According to DFT (r2SCAN), orthorhombic Ca₃Ga₅ [Cmcm] has a root-mean-square displacement of Ca along one axis at 298 K of 0.099 Å and a root-mean-square displacement of Ga along one axis at 298 K of 0.094 Å. According to r²SCAN+rVV10, monoclinic Ba₃OSe₂ [C2/c] has a root-mean-square displacement of Ba along one axis at 298 K of 0.132 Å, a root-mean-square displacement of O along one axis at 298 K of 0.116 Å and a root-mean-square displacement of Se along one axis at 298 K of 0.128 Å. At the DFT (r2SCAN) level, tetragonal MnPt₂ [I4₁/amd] shows a root-mean-square displacement of Mn along one axis at 298 K of 0.072 Å and a root-mean-square displacement of Pt along one axis at 298 K of 0.064 Å. According to DFT (r2SCAN), tetragonal MgZr₃N₄ [I4/mmm] has a root-mean-square displacement of Mg along one axis at 298 K of 0.068 Å, a root-mean-square displacement of Zr along one axis at 298 K of 0.052 Å and a root-mean-square displacement of N along one axis at 298 K of 0.060 Å. At the r²SCAN+rVV10 level, orthorhombic Ba₃PtSe₂ [Immm] shows a root-mean-square displacement of Ba along one axis at 298 K of 0.108 Å, a root-mean-square displacement of Pt along one axis at 298 K of 0.123 Å and a root-mean-square displacement of Se along one axis at 298 K of 0.107 Å. At the DFT (r2SCAN) level, Ho2SiO5 [P21/c] shows a root-mean-square displacement of Ho along one axis at 298 K of 0.065 Å, a root-mean-square displacement of Si along one axis at 298 K of 0.060 Å and a root-mean-square displacement of O along one axis at 298 K of 0.082 Å. According to DFT (r2SCAN), hexagonal Nb₄GaC₃ [P6₃/mmc] has a root-mean-square displacement of Nb along one axis at 298 K of 0.050 Å, a root-mean-square displacement of Ga along one axis at 298 K of 0.087 Å and a root-mean-square displacement of C along one axis at 298 K of 0.059 Å. According to DFT (r2SCAN), monoclinic LiErP₄O₁₂ [C2/c] has a root-mean-square displacement of Li along one axis at 298 K of 0.114 Å, a root-mean-square displacement of Er along one axis at 298 K of 0.074 Å, a root-mean-square displacement of P along one axis at 298 K of 0.074 Å and a root-mean-square displacement of O along one axis at 298 K of 0.098 Å. At the DFT (r2SCAN) level, orthorhombic SrCa₂S₃ [Immm] shows a root-mean-square displacement of Sr along one axis at 298 K of 0.087 Å, a root-mean-square displacement of Ca along one axis at 298 K of 0.093 Å and a root-mean-square displacement of S along one axis at 298 K of 0.090 Å. At the DFT (r2SCAN) level, cubic AuIr₅S₈ [F4̄3m] shows a root-mean-square displacement of Au along one axis at 298 K of 0.105 Å, a root-mean-square displacement of Ir along one axis at 298 K of 0.071 Å and a root-mean-square displacement of S along one axis at 298 K of 0.077 Å. At the DFT (r2SCAN) level, trigonal BiScIrO₆ [P3̄1c] shows a root-mean-square displacement of Bi along one axis at 298 K of 0.088 Å, a root-mean-square displacement of Sc along one axis at 298 K of 0.081 Å, a root-mean-square displacement of Ir along one axis at 298 K of 0.065 Å and a root-mean-square displacement of O along one axis at 298 K of 0.093 Å. At the DFT (r2SCAN) level, MgZrN2 [R-3m] shows a root-mean-square displacement of Mg along one axis at 298 K of 0.075 Å, a root-mean-square displacement of Zr along one axis at 298 K of 0.056 Å and a root-mean-square displacement of N along one axis at 298 K of 0.062 Å.